| compound | system | functional | remark | O 1s binding energy shift in the initial-state approximation, relative to the O mean in the pristine film [eV] | ΔEB(O 1s, initial state) with respect to the same site in the defect-free cell [eV] |
|---|---|---|---|---|---|
| a-InGaZnO4 model prepared by cooling at 3 K/ps | O atom (bonded to 1 In, 1 Ga and 1 Zn; 2.90 Å from the defect) at an O vacancy (charge 0; the missing O was bonded to 1 In, 1 Ga and 2 Zn; nearest metals Zn at 1.4 Å, Zn at 1.7 Å, In at 2.3 Å, Ga at 2.7 Å and Ga at 3.1 Å) | r²SCAN | not checked against measurements; a learned potential made the glass; includes a lasting rearrangement of the glass; with the core hole its sign may differ | -0.51 | -0.25 |